## a-Si₃N₄ with 4.3 NH₂/nm² and 4.3 NH/nm², reaction C7H5O2* + H* → PhCOOH at a full inhibitor layer of benzoic acid (bound by PhCOOH + NH2* → C7H5O2* + NH3; 4.3 per nm²), 1.16 nm² cell
transition-state theory on HSE06-D3(BJ)//r²SCAN+rVV10 results
remark: r2SCAN+rVV10 missed its lab check on layers' densities and losses; its edge-sharing tetrahedra may be unusually reactive; one patch of a glass that a learned potential made; the saddle may be that of another motion; the slab has a lower form
Arrhenius parameter E_a for the forward rate constant at 250 °C: 2.50 eV
base-10 logarithm of the forward rate constant in s⁻¹ at 250 °C: -10.3

## an adlayer of EtCp on Co(0001), 1.33 nm² cell
rev-vdW-DF2 results
Φ(θ = 3.0 nm⁻²): 3.44 eV
Δq_Bader per adsorbate (mean, negative for electron gain) at 3.0 nm⁻²: -0.62 e
Φ(θ = 3.8 nm⁻²): 3.76 eV
Δq_Bader per adsorbate (mean, negative for electron gain) at 3.8 nm⁻²: -0.52 e

## an isolated pair of neutral Kr and Hg atoms, lowest electronic state found, relative to the separate atoms
scalar-relativistic CCSD(T) results
remark: not checked against measurements
interaction energy at a separation of 1.1 Å: 162.9 eV
interaction energy at a separation of 1.2 Å: 107.2 eV
interaction energy at a separation of 1.3 Å: 71.95 eV
interaction energy at a separation of 1.4 Å: 49.07 eV
interaction energy at a separation of 1.5 Å: 33.89 eV
interaction energy at a separation of 1.6 Å: 23.67 eV

## wurtzite ZnO, N_O-N_O associate, charge -1, spin 1/2, about Cs symmetry, nucleus: Zn with 1 N at 1.93 Å and 3 O at 2.00 to 2.01 Å, 1.93 Å from the atom with the most spin, mean of 2 alike
DD-PBE0 on HSE06 geometries results
remark: the isotropic part lacks core polarization
isotropic hyperfine coupling constant of ⁶⁷Zn: -15.9 MHz
⁶⁷Zn dipolar hyperfine coupling T (A∥ = a_iso + 2T): -1.14 MHz

## splitting of a free ICN molecule into neutral CN and I fragments, parent molecule: cyanogen iodide
r²SCAN-D4//ωB97X-D3(BJ) results
remark: not checked against measurements
bond dissociation energy at 0 K: 3.33 eV

## isolated system of one neutral aluminum atom and one neutral cadmium atom, lowest electronic state found, head-on collision, by centre-of-mass energy
scalar-relativistic LDA results
remark: not checked against measurements
r_min at 1000 eV: 0.527 Å
r_min at 3000 eV: 0.3568 Å

## bare Ru(0001), reaction B2H6 → H* + B2H5* (dissociative adsorption), 1.01 nm² cell
r²SCAN+rVV10 results
remark: this method missed its lab check on barriers; no saddle was found
E_a from the start of the path: 0.00 eV

## Al3Sc (space group Pm-3m), (111) surface, L12 structure, 16.5 Å slab, relaxed in the 1×1 cell, cut between atomic planes 2.36 Å apart, with Al and Sc outermost on both sides, for the Sc atom 0.16 Å below the outermost atom
r²SCAN results
out-of-plane displacement Δz from the bulk site (positive outward): -0.05 Å
displacement parallel to the surface from the ideal bulk site: 0.00 Å
Bader charge: 1.29 e
shortest scandium-aluminum distance: 2.838 Å

## CH₂CH(CH₂)OH* → CH₂C(CH₂)OH* + H* on Ir(111)
r²SCAN+rVV10//rev-vdW-DF2 results
remark: not checked against measurements
reaction energy for separately adsorbed reactants and products: -0.24 eV

## (112̄0) facet of α-AlF₃, reaction Al* + F* + SiCl4(g) → AlCl* + SiFCl3(g) at a top Al atom (originally bonded to 5 F), 1.39 nm² cell
HSE06-D3(BJ)//r²SCAN+rVV10 results
remark: not checked against measurements
reaction energy ΔE for taking up the ligand: -0.25 eV

## 3-atom Mo cluster on the Al(111) surface, lowest form found, unreacted with the surface
r²SCAN+rVV10 results
remark: this method missed its lab check; rests on an intact structure that is metastable against reacting with the surface
E_b/n relative to isolated adatoms (positive = attractive): 1.23 eV
energy to remove one atom from the cluster as an isolated adatom: 1.95 eV
ΔE per atom relative to bulk metal: 2.17 eV
average energy per atom needed to remove all atoms of the cluster from the surface to vacuum as free atoms: 3.82 eV

## otherwise H-terminated 1 ML Ge on Si(001)-(2×1), reaction SiHCl* → Si* + HCl(g) (elimination from an adsorbed fragment; the group's Cl leaves with one of its own H atoms) bridging the two atoms of one dimer (Ge and Ge), 2.36 nm² cell
HSE06-D3(BJ)//r²SCAN+rVV10 with a ωB97M-V cluster correction results
remark: not checked against measurements
barrier height: 2.78 eV
reverse reaction barrier relative to the adsorbed product state: 0.62 eV

## bare W(110) surface, C atom (bonded to 3 H and C; one of 2 alike) of intact adsorbed tricarbonyl(2,3-dimethylbutadiene)ruthenium, coverage 0.88 per nm²
r²SCAN+rVV10 results
remark: at best metastable, as a reacted form is lower
C-H bond distance: 1.09 Å
C–C bond length: 1.50 Å
height above the topmost non-hydrogen atom of the adsorbate-free surface: 4.8 Å

## pristine Mo(110), bis(ethylbenzene)molybdenum adsorbed on a full inhibitor layer of butanal (bound by butanal → C4H7O* + ½ H2; 5.9 per nm²), less one molecule per cell,, 1.54 nm² cell, gas at 10 Pa
transition-state theory on optB88-vdW//r²SCAN+rVV10 results
remark: not checked against measurements; with estimated vibrations
log10(equilibrium coverage) of the molecularly adsorbed species at 250 °C, as a fraction of sites and with reactions neglected: -7.0

## N_O in amorphous In-Ga-Zn-O (In:Ga:Zn = 2:1:3), at an O site originally bonded to In at 2.10 Å, In at 2.10 Å, Zn at 2.17 Å, In at 2.26 Å, Fermi level at the conduction band minimum, against ½N2 and ½O2
HSE06 results
remark: a learned potential made the glass; not checked against measurements, and a related check on crystals missed; a single hole may be bound too weakly; one site in one model
defect formation energy E^f[X^q] for q = 0: 4.79 eV

## gas-phase reaction AlMe2(OAc) → AlMe2 + OAc
a collision-limit estimate on PBE0-D3(BJ) results
remark: not checked against measurements
upper-limit estimate of log10(k_∞ / s⁻¹) at T = 200 °C: -41.6
upper-limit estimate of log10(k_∞ / s⁻¹) at T = 300 °C: -31.0
upper-limit estimate of log10(k_∞ / s⁻¹) at T = 400 °C: -23.4

## polar orthorhombic (Pca21) Hf₀.₅Zr₀.₅O₂ with Ca on 3.12% of the cation sites and compensating vacancies on 1.56% of the O sites, (111) film at +2% biaxial strain, one quasi-random Zr16Hf15CaO63 cell, single domain, axis 1 the long one and 3 along the polarization as counted from fluorite
r²SCAN+rVV10 results
remark: not checked against measurements
out-of-plane d33,f of a substrate-clamped film: 0.38 pm/V

## gas-phase electron-impact dissociative ionization e + PbCl₂ → PbCl⁺ + Cl + 2e
CCSD(T)//ωB97X-D3(BJ) results
remark: not checked against measurements
reaction threshold energy from thermochemistry at 0 K: 10.77 eV

## aminated m-HfO₂(001) (3.8 bridging NH₂/nm², 3.8 bridging OH/nm²), etch step *Hf + *NH2 + HF(g) + NH3(g) → *Hf-F + NH3(g) + NH3(g) (HF turning NH2 into NH3, with NH3 as the proton's relay), 1.06 nm² cell
r²SCAN+rVV10 results
remark: the surface is metastable, as it has a lower form
Hf-F separation at the saddle point (bond formed in the reaction): 2.08 Å
N-H distance at the transition state (a bond that the reaction forms, shorter of two): 1.05 Å
N-H distance at the transition state (a bond that the reaction forms, longer of two): 1.54 Å
F-H separation at the saddle point (bond broken in the reaction): 1.61 Å
N-H separation at the saddle point (bond broken in the reaction): 1.14 Å
N-Hf interatomic distance at the saddle point, shorter of two bonds the reaction breaks: 2.32 Å

## ZrCp(NMe2)3 adsorbed on bare α-quartz SiO2(0001), closed by siloxane bridges, coverage 0.70 per nm², intact
r²SCAN+rVV10 results
net charge of the adsorbed species by Bader partitioning: 0.03 e
adsorption-induced vacuum level shift: -0.01 eV

## gas-phase reaction ZrCp(OiPr)3 → ZrCp(OiPr)2 + OiPr
ωB97M(2)//PBE0-D3(BJ) results
remark: not checked against measurements
reaction enthalpy for bond cleavage at 298 K: 455.9 kJ/mol

## freestanding ZrO₂ membrane with (011) faces and 8 cation layers, derived from the polar oIII polymorph (Pca2_1), polar axis c, with 2 × (F⁻ added on the positive face and O replaced by F on the negative face) per 38 Å² cell
one-shot HSE06 on r²SCAN+rVV10 orbitals and geometries results
remark: this method missed its lab check; it may have no barrier to the lower form; only metastable; the k-mesh can miss a band edge
bulk-referenced IP on the positive side of the polarization: 7.05 eV
IP (bulk VBM, P⁻ surface): 6.74 eV

## substitutional Si on an Ga site with added H near the amorphous SiO₂/amorphous InGaZnO₄ interface, 2.5 Å into the amorphous InGaZnO4 from interface 1
HISS results
remark: one site in one model; not checked against measurements
E_b(H) at E_F = E_V of a-InGaZnO₄ (vs. free H atom, E_b > 0 means bound): 5.63 eV
E_bind of H (isolated-atom reference, positive = stable against loss of the atom), E_F at mid-gap of amorphous InGaZnO₄: 3.86 eV
E_bind of H (isolated-atom reference, positive = stable against loss of the atom), E_F at the amorphous InGaZnO₄ CBM: 2.08 eV

## isolated system of one neutral xenon atom and one neutral cesium atom, lowest electronic state found, relative to the separate atoms
scalar-relativistic Hartree-Fock results
remark: not checked against measurements
interaction energy at a separation of 3.75 Å: 0.212 eV
interaction energy at a separation of 4 Å: 0.138 eV

## sulfur substituted on the Cu sublattice at the symmetric (101)[010] tilt grain boundary in θ-CuAl₂, 1.08 solute atoms per nm²
RPBE results
remark: not checked against measurements; a lower structure of the clean boundary exists
segregation energy at the most favorable site relative to the corresponding bulk CuAl₂ site, negative if segregating: -0.76 eV

## amorphous oxide of Ga and Zn in the atomic ratio 1:1, Zn atom (bonded to 4 O; 2.75 Å from the defect) at interstitial H (charge +1; as a hydroxyl; nearest metals Ga at 2.4 Å, Ga at 2.5 Å, Ga at 2.5 Å, Zn at 2.6 Å and Zn at 2.7 Å)
HSE06 on r²SCAN geometries results
remark: such values missed their lab check; a learned potential made the glass
QCC C_Q for Zn-67: -11.4 MHz

## Pd (space group Fm3̄m, No. 225), intrinsic stacking fault (ISF) on (111), under 2% tensile biaxial strain in the plane
r²SCAN results
remark: not checked against measurements
fault energy per unit area: 181 mJ/m²

## amorphous oxide of In and Zn in the atomic ratio 1:2, O atom (bonded to 2 In and 2 Zn; 3.71 Å from the defect) at interstitial H (charge +1; as a hydroxyl; nearest metals Zn at 2.3 Å, In at 2.6 Å, In at 2.8 Å, In at 2.9 Å and Zn at 3.2 Å)
r²SCAN results
remark: such values missed their lab check; a learned potential made the glass
C_Q(¹⁷O): 3.08 MHz
EFG asymmetry parameter η: 0.23

## pristine Cu(111), reaction Zr(NMe2)4 → Zr(NMe2)3* + NMe2* (Zr(NMe2)4 = tetrakis(dimethylamido)zirconium) at a full inhibitor layer of acetic acid (bound by AcOH → C2H3O2* + ½ H2; 6.7 per nm²), less one molecule per cell,, 1.48 nm² cell, gas at 10 Pa
transition-state theory on r²SCAN+rVV10 results
remark: not checked against measurements; a higher saddle may lie on the way; the inhibitors move aside, over an unknown barrier; the top may be a constrained point on the way into the layer; with estimated vibrations
lg(A/s⁻¹) for the forward reaction of the adsorbed reactant, T = 250 °C: 9.2
log10 of the rate constant from the adsorbed state in s⁻¹ at 250 °C: 8.7

## the reaction IrH(PF3)3* → Ir(PF3)3* + H* on Si-terminated IrSi(011) (axes b < a < c)
optB88-vdW//rev-vdW-DF2 results
remark: this method puts whole depositions too far uphill
reaction energy for separately adsorbed reactants and products: -0.32 eV

## the aqueous equilibrium [Ru(H2O)6]²⁺ + C2H2N3⁻ ⇌ [Ru(C2H2N3)(H2O)5]⁺ + H2O, ligand, in any protonation state: 1,2,4-triazole
r²SCAN-D4/SMD//B3LYP-D4 with 12 explicit outer waters results
remark: the same calculation in ωB97M-V/SMD missed its lab check; the method's mean absolute error on like measurements is 1.9 log units; a structure keeps a stray imaginary mode
lg K for complex formation at 25 °C: 15.4

## 3C-SiC (space group F-43m) doped with 1.5×10²¹ cm⁻³ Ge occupying 3.12% of the Si sites, periodic array of neutral dopants, at the undoped r2SCAN lattice, no spin-orbit coupling
TASK on r²SCAN geometries results
remark: not checked against measurements
VBM shift upon doping, with host-core alignment: 0.012 eV
retained spectral weight at the valence band maximum (VBM): 99 %
Ge character of the VBM: 1.3 %
conduction-band shift ΔE_c relative to the undoped crystal, aligned at the host cores: 0.024 eV
unfolded weight at the conduction band edge E_c: 99 %
fraction of the conduction band edge state on germanium: 2.5 %